DFT-PBEsol predicts that Mn_6/ML-MoS₂ (ML = monolayer) (lowest-energy structure found, unreacted with the surface) (remark: the same calculation in r2SCAN+rVV10 missed its lab check; rests on an intact structure that is metastable against reacting with the surface) has a fragmentation energy into adsorbed clusters of 4 and 2 atoms of 1.88 eV and a fragmentation energy into adsorbed clusters of 3 and 3 atoms of 1.30 eV.

HSE06+D3(BJ)//r2SCAN+rVV10 gives Mo_6/ML-WSe₂ (ML = monolayer) (lowest-energy structure found, unreacted with the surface) (remark: the same calculation in r2SCAN+rVV10 missed its lab check; rests on an intact structure that is metastable against reacting with the surface) a fragmentation energy into adsorbed clusters of 4 and 2 atoms of 3.89 eV.